MoReS4 [Pm] / r2SCAN / average DOS within approximately ±0.2 eV of the Fermi level: 0.495 states/eV per atom